Calculated properties

r2SCAN predicts that Zr5Mn7 in #2 has a magnetic moment of 0.00 μB/atom.